Computed values

According to HSE06-D3(BJ)//r2SCAN+rVV10, the reaction O-Co(C5H5)* + H2O → O-Co(OH)* + CpH (co-reactant's ligand exchange; following O-H* + CoCp2 → O-Co(C5H5)* + CpH; the grafted Co is bonded to one O and one OH of the surface) on silanol-terminated SiO2(101) in the α-cristobalite structure, αOH = 4.9 OH/nm² (single silanols only) (slab model with a 1.63 nm² lateral cell) (remark: r2SCAN+rVV10 missed its lab check on barriers; a spin crossing wasn't calculated; the reference surface isn't in its lowest form; the reference surface relaxed to a lower form) has a transition-state energy (relative to the separated reactants) of 0.36 eV and a reverse barrier (from the adsorbed products) of 0.30 eV.